Simulation summary

formula & symmetry & method & formation enthalpy [eV per atom] & measured \\
\hline
indium iodide InI & Cmcm & PBEsol & -0.6 & formation enthalpy -116.4 kJ/mol (298 K) \\
copper scandium selenide CuScSe$_{2}$ & I$\bar{4}$2d & PET-OMat-S (machine-learned potential) & -1.0 & - \\